DFT results

MgCd₂Zn₂S₅ in #160, at 2 gigapascals / DFT-PBE / volume: 22.3 Å³ per atom
TlGaSeTe in P-6m2 / AM05 / calculated band gap: 0.00 eV
4H-Ge, +5.4% shear, axes [11̄00] and [112̄0] / RPBE / energy relative to the unstrained cell: 9.918 meV/atom / shear stress: 2.341 GPa
PbCaSb₄O₁₂ in #162, +2% uniaxial strain parallel to [11̄00] / PET-MAD-S 1.6 (machine-learned potential) / energy relative to the unstrained cell: 2.941 meV/atom / uniaxial stress, positive in tension: 3.397 GPa